Simulation summary

[HSE06 on r²SCAN geometries] In-Ga-Zn oxide (amorphous, 2:3:1 metal atomic ratio), In atom (neighbours O at 2.06, 2.13, 2.13 and 2.18 Å; nearest metal Ga at 3.11 Å; 2.47 Å from the defect) at an O vacancy holding one H (charge 0; as H on metal; the missing O was bonded to 2 In and 2 Ga; nearest metals Ga at 2.0 Å, Ga at 2.0 Å, In at 2.5 Å, In at 2.5 Å and In at 3.5 Å) (remark: not checked against measurements; a learned potential made the glass; this method's Ga and In couplings were 30 to 70% too small in two measured radicals; the isotropic part lacks core polarization; this form is never the stable one in HSE06): ¹¹⁵In hyperfine tensor average (Axx + Ayy + Azz)/3 = 181 MHz, smallest-magnitude principal value of the ¹¹⁵In hyperfine tensor = 160 MHz, second-strongest principal hyperfine coupling to the indium-115 nucleus = 163 MHz, principal value of A(¹¹⁵In) with the largest magnitude = 220 MHz
[r²SCAN+rVV10 on rescaled PBEsol geometries] TiN (space group Fm-3m, #225), Cl adatom on the (100) surface, (501) vicinal without reconstruction, 10.5 Å wide terraces separated by steps running along [010], step-bound Cl with bonds to 1 edge Ti and 1 Ti at the bottom of the step, Cl–Cl spacing 8.4 Å along the step (remark: not checked against measurements): energy relative to the most stable terrace site = -0.92 eV
[RPBE//r²SCAN+rVV10] chlorinated monoclinic HfO2(-111), with 9.2 Cl per nm², reaction Hf* + 4 Cl* + 3 NH3(g) → Hf vacancy + HfCl(NH2)3(g) + 3 HCl(g) at a top Hf atom (originally bonded to 4 O and 3 Cl), 1.31 nm² cell (remark: r2SCAN+rVV10 missed its lab check on which materials etch; includes the strain of a crowded layer; may include a rearrangement of the surface): net reaction energy per atom removed = 0.46 eV
[CCSD(T)//ωB97X-D3(BJ)] gas-phase dissociative ionization e⁻ + AuCl(PMe3) → Au(PMe3)⁺ + Cl + 2 e⁻ (remark: not checked against measurements): 0 K thermochemical limit for the reaction = 10.25 eV
[RPBE//rev-vdW-DF2] decomposition of surface-bound CH3OH to surface-bound CH2OH and H on Rh(111) with 11.9 coadsorbed F atoms per nm², 1.01 nm² surface supercell (remark: the barrier may be too high, as the path starts above the reactants' lowest state; any barrier to entering the layer is left out; only an estimate, as no saddle converged): energy of the activated complex relative to the reactant in the gas phase = 1.48 eV
[r²SCAN on r²SCAN+rVV10 geometries] bare (111)-oriented aluminum surface, C atom (in C11H10Co2O5; bonded to H, C and 2 Co) of the adsorbed product of the step CCTBA → CO* + C11H10Co2O5* (CCTBA dissociates at its Co-C bond), adsorbate coverage of 0.91 per nm² (remark: the product may have lower forms; a charge-transfer final state, so the main line may lie higher): atoms-in-molecules (AIM) charge on C with the core vacancy present and its charge counted = -1.24 e, adsorbate's uptake of Bader electrons in response to core ionisation (overstates the charge transfer) = 0.81
[r2SCAN meta-GGA] TaC (space group Fm-3m, #225), one I atom captured by the C monovacancy (remark: not checked against measurements; the small cell strains the interstitial, raising its energy; the small cell strains the trapped impurity, raising its energy): log10 of the vacancy-to-host-atom ratio at which half of the iodine is trapped at 100 °C = -71.1, log10 of the vacancy-to-host-atom ratio at which half of the iodine is trapped at 400 °C = -39.1, log10 of the vacancy-to-host-atom ratio at which half of the iodine is trapped at 800 °C = -24.2
[r²SCAN + T-matrix] α-Ga2O3 (space group R-3c), As on Ga's site, charge +2 (remark: not checked against measurements; the defect's scattering is probably a little low; a charged defect's resonance can depend on the cell's size): frequency of the lowest phonon-scattering resonance, sharp or broad, determined from scattering phase shifts = 4.1 THz
[r2SCAN meta-GGA] amorphous In-Ga-Zn oxide (In:Ga:Zn = 1:2:1), In atom (with a share of the trapped electrons; neighbours O at 2.07, 2.14 and 2.18 Å; nearest metal In at 2.84 Å; 3.03 Å from the defect) at interstitial H (charge -1; as a hydroxyl; nearest metals Ga at 2.3 Å, Ga at 2.3 Å, Zn at 2.8 Å, Zn at 3.0 Å and In at 3.0 Å) (remark: not checked against measurements; a learned potential made the glass; metals trap two of the electrons, and in HSE06 such forms are almost never as stable as charge +1; includes a lasting rearrangement of the glass; without the cell's charged background, about 0.2 eV higher per unit of positive charge; with the core hole its sign may differ): In 1s binding energy shift in the initial-state approximation, relative to the In mean in the pristine film = -0.07 eV, In 1s binding energy shift in the initial-state approximation, relative to the same atom without the defect = 0.23 eV
[LAK on r²SCAN geometries] amorphous Ga-Zn-O with Ga:Zn = 5:1, Ga atom (with a share of the trapped electrons; neighbours O at 1.86, 1.94 and 1.94 Å; nearest metal Ga at 2.54 Å; 4.01 Å from the defect) at interstitial H (charge -1; as a hydroxyl; nearest metals Ga at 2.3 Å, Ga at 2.3 Å, Zn at 3.0 Å, Ga at 3.0 Å and Ga at 3.1 Å) (remark: such values missed their lab check; a learned potential made the glass; the structure isn't a minimum in HSE06; metals trap two of the electrons): gallium-71 quadrupolar coupling C_Q = -25.9 MHz, EFG asymmetry parameter η = 0.51
[r²SCAN+rVV10] bare Ir(111) facet, reaction CCTBA → CO* + C11H10Co2O5* (dissociative adsorption), surface cell area 1.02 nm² (remark: not checked against measurements): E_ads of the unreacted molecule (negative = bound) = -0.89 eV, energy of the product relative to the separated reactants = -3.55 eV
[r²SCAN on HSE06 geometries] tetragonal SrTiO3 (space group I4/mcm, #140), cobalt replacing titanium, charge 0, spin 1/2, about C1 symmetry, nucleus: Co with 6 O at 1.82 to 1.95 Å, part of the defect and with the most spin (remark: some of the distortion may be the host's own): atomic spin population (Voronoi partitioning) = 0.833 electrons
[HSE06 hybrid DFT] α-GaN, magnesium-iron pair (Mg_{Ga}–Fe_{Ga}), charge 0, spin 2, about Cs symmetry, nucleus: Ga with 4 N at 1.94 to 1.97 Å, 3.2 Å from the atom with the most spin, mean of 2 alike (remark: the isotropic part lacks core polarization): smallest-magnitude principal value of the ⁶⁹Ga hyperfine tensor = 9.44 MHz, intermediate-magnitude principal value of the ⁶⁹Ga hyperfine tensor = 10.3 MHz, principal value of A(⁶⁹Ga) with the greatest magnitude = 13.5 MHz
[PBEsol on HSE06 geometries] InGaZnO4 (space group P2/m, #10), vacancy-tungsten pair (V_{Zn}–W_{In}), Ga and Zn ordered in rows, charge 0, spin 1/2, on the In site with 6 O at a mean 2.19 Å, about C1 symmetry, nucleus: Zn with 5 O at 1.96 to 2.18 Å, 3.19 Å from the atom with the most spin (remark: sensitive to the k-mesh): eQV_zz/h (⁶⁷Zn) = 14.7 MHz, atomic spin population (Voronoi partitioning) = 0.011 electrons
[r2SCAN meta-GGA] TiO2 (space group I41/amd, #141), cleavage fracture on (101) planes, anatase structure, cleaved between atomic planes 1.18 Å apart, O-terminated on both faces (remark: on a k-mesh that may miss the band edges): computed band gap at large rigid separation = 2.27 eV
[r²SCAN on HSE06 geometries] wurtzite AlN, magnesium-hafnium pair (Mg_{Al}–Hf_{Al}), charge -1, spin 1/2, about Cs symmetry, nucleus: Hf with 5 N at 2.04 to 2.92 Å, part of the defect and with the most spin: atomic spin population (Voronoi partitioning) = 0.302 electrons